crystal & theory & remark & base-10 logarithm of the limiting high-pressure rate constant k∞ in cm³ molecule⁻¹ s⁻¹ at 100 °C & base-10 logarithm of the limiting high-pressure rate constant k∞ in cm³ molecule⁻¹ s⁻¹ at 200 °C & base-10 logarithm of the limiting high-pressure rate constant k∞ in cm³ molecule⁻¹ s⁻¹ at 300 °C & base-10 logarithm of the limiting high-pressure rate constant k∞ in cm³ molecule⁻¹ s⁻¹ at 400 °C \\
\hline
gas-phase ligand-exchange reaction WF6 + AlCl3 → WClF5 + AlCl2F & transition-state theory with Eckart tunneling on CCSD(T)//ωB97X-D3(BJ) & not checked against measurements; a lower saddle may exist; its basis overbinds saddles with such heavy atoms, so the barrier is probably too low & -20.0 & -19.0 & -18.3 & -17.7 \\